First-principles data

A15 Mo₃Al (space group Pm-3n), point defect Ge_Mo, on 1 of 24 sublattice sites by optB88-vdW → electronic density of states near the Fermi level (within about 0.4 eV) 0.530 states/eV per atom
MnCo5Zn2 (space group I4/mmm), (100) surface, 4.0 Å film by HSE06 → workfunction 4.2 eV
monoclinic Ta₅Bi (space group P2/m) by SevenNet-l3i5 (machine-learned potential) (remark: doubtful: it relaxed to a cell whose proportions differ from the given one's by over 8%) → volume 19 Å³ per atom
orthorhombic Ca₂Zn₂CuAl (space group Cmcm) by HSE06 → electronic density of states near the Fermi level (within about 0.4 eV) 0.380 states/eV per atom
monoclinic CaBiS₂Cl (space group C2/m), point defect Sb_Bi, on 1 of 6 sublattice sites by MACE-MPA-0 (machine-learned potential) → substitution energy E_sub 0.2 eV
tetragonal Y₈Al (space group I4/mmm) by r2SCAN → electronic density of states near the Fermi level (within about 0.2 eV) 1.633 states/eV per atom
orthorhombic ordered In₀.₂₅Al₀.₇₅N (space group Amm2), point defect V_Al (q = 0) (site 1 of 2), calculated in a cell of 32 atoms by r2SCAN → avg. 1NN radial relaxation around the defect (+ outward, − inward) 0.245 Å, largest atomic shift in the host crystal 0.400 Å
In2PAs (space group Pca21) by PET-OMAD-S (machine-learned potential) → bulk modulus K 57 GPa
monoclinic RuInI₆ (space group C2) by HSE06+D3(BJ) → maximum site-projected spin moment 0.883 Bohr magnetons
triclinic ordered Hf₀.₅Zr₁.₅NbVN₄ (space group P1) by PBEsol → electronic density of states near the Fermi level (within about 0.4 eV) 0.326 states/eV per atom, mixing enthalpy with respect to Cm Hf₂NbVN₄ and Cm Zr₂NbVN₄ 0.983 meV per atom
tetragonal Sr₂Zn₃InGe₄ (space group P-4m2), point defect Si_Ge (site 3 of 3), 25% Si doping by HSE12 → electronic density of states near the Fermi level (within about 0.4 eV) 0.137 states/eV per atom
monoclinic Ca₂Cu₂Si (space group C2/c) by PET-OMat-S (machine-learned potential) → volume 20 Å³ per atom
orthorhombic Ag₃PSe₄ (space group Pmn2₁), point defect Al_Ag (site 2 of 2), on 1 of 12 sublattice sites by SCAN+rVV10 (remark: doubtful: it includes the strain energy of another functional's geometry) → substitution energy E_sub -0.5 eV
tetragonal ZrRh₅In₄ (space group P4/mmm), (110) surface, 4.6 Å thick film by PBEsol → surface energy γ 1.4 J/m^2
Ag3In4Sn (space group P3m1), Pb substituting for In (next to 3 Ag and 9 In), 1 in 16 by rev-vdW-DF2 (remark: doubtful) → electronic density of states near the Fermi level (within about 0.4 eV) 0.384 states/eV per atom
rhombohedral SrMg₂Zn₂In₂ (space group R-3m), (11-20) surface, 4.6 Å thick film by r2SCAN → avg. NN distance rNN 2.821 Å, z_max − z_min of the slab's atomic positions 2.787 Å, shortest interatomic contact 2.561 Å
Mg3Sc4Cu (space group P4/mmm) by HSE06 → calculated E_gap 0.0 eV
Ca2RhPt3 (space group R-3m) by HSE12s → electronic density of states near the Fermi level (within about 0.4 eV) 0.413 states/eV per atom
Zr6VGa2, (10-10) film, about 13 Å thick (on the ordered crystal's own axes), with Al for the outermost Ga by optPBE-vdW → electronic density of states near the Fermi level (within about 0.2 eV) 1.150 states/eV per atom, spin polarization ratio near the Fermi energy 0.14 %, maximum site-projected spin moment 0.032 Bohr magnetons
Sb2AsSe2 (space group C2/m), Sn substituting for Sb (3-fold site), 1 in 12 by LDA (remark: doubtful: it includes the strain energy of another functional's geometry) → substitution energy E_sub 0.2 eV
tetragonal La₃RhSe₂ (space group I4/mmm) by PET-MAD-S 1.6 (machine-learned potential) → bulk modulus K 64 GPa
WTa6 (space group C2/m) by r2SCAN → volume 18 Å³ per atom
SrNiSO2 (space group Cmcm) by r2SCAN → heat of formation -1.5 eV/atom
orthorhombic CsYbI₃ (space group Pnma), (001) surface, 12.5 Å thick film by r2SCAN → electron affinity χ 2.4 eV